Sr₂La₂MgRuO₈ in P4/mmm was studied in DFT-r2SCAN, where its magnetic moment equals 0.0 μB per atom.
Within DFT-r2SCAN, Fe14IrGa in Cmmm is found to have a magnetic moment of 2.4 μB per atom.
Hf3Co4Si4 in Immm was studied in DFT-r2SCAN, where its magnetic moment equals 0.2 μB per atom.
Within DFT-r2SCAN, Sc₆MnGa₅ in Immm is found to have a magnetic moment of 0.2 μB per atom.
Within r²SCAN+U, LiCrBO₃ in P1̄ is found to have a magnetic moment of 0.0 μB per atom.
Within r²SCAN+U, Ni₂PaTeO₈ in Cmmm is found to have a magnetic moment of 0.3 μB per atom.
EuHg₂In in Fm3̄m was studied in DFT-r2SCAN, where its magnetic moment equals 0.0 μB per atom.
Within DFT-r2SCAN, Cs4Ag3CuF12 in Im-3m is found to have a magnetic moment of 0.0 μB per atom.